Simulation summary

With WC, we obtain for orthorhombic ordered W₀.₅Mo₀.₅ (#35) (ε_biax = +3% in the (001) plane, all other strains zero) a density of states within about 0.2 eV of the Fermi level of 0.590 states/eV per atom, an energy relative to the unstrained cell of 57.17 meV/atom and a mean in-plane stress, positive in tension of 18.03 GPa.